Simulation summary

short-circuited capacitor of tetragonal P4mm KNbO₃(001) with VN(001) electrodes, 17 cation planes thick, ending in NbO2, rock-salt VN strained to fit the film, abrupt single-domain model, at the interface that the polarization points toward; r2SCAN+rVV10 (remark: not checked against measurements); areal density of contacts from the film's Nb to the electrode's V 25.4 per nm²; shortest length of contacts from the film's Nb to the electrode's V 2.83 Å; mean length of contacts from the film's Nb to the electrode's V 2.83 Å